First-principles data

Au3O2(CO3) [C2/m] by r²SCAN+rVV10 -> energy of formation -0.49 eV per atom
FeSi-type CoSi by DFT (LDA) -> energy of formation -0.77 eV per atom [observed: formation enthalpy -100 kJ/mol (298 K)]
TaV2Si [Cm] by DFT-r2SCAN -> energy of formation -0.40 eV per atom
Cs3Ag2Te6 [I4/mmm], no spin by r²SCAN+rVV10 -> energy of formation -0.64 eV per atom
Na5Mn3P4 [P-42m] by DFT-r2SCAN -> energy of formation -0.57 eV per atom
Lu2HfH2O4 [Imm2] by DFT-r2SCAN -> energy of formation -2.86 eV per atom
K2O [I41/amd] by DFT-r2SCAN -> energy of formation -1.08 eV per atom [observed: K2O (anti-fluorite, Fm-3m): formation enthalpy -86.4 kcal/mol (298 K)]
Cd2GeSiAs4 [I-4] by r²SCAN+rVV10 -> energy of formation -0.16 eV per atom
SrGa3Te4 [R-3m] by r²SCAN+rVV10 -> energy of formation -0.78 eV per atom
CsNbMoTcS3 [P21/m] by r²SCAN+rVV10 -> energy of formation -1.05 eV per atom
Hf2Ni2Sn [P3m1] by DFT-r2SCAN -> energy of formation -0.36 eV per atom
MgBeH4 [I-4] by DFT-r2SCAN -> energy of formation -0.14 eV per atom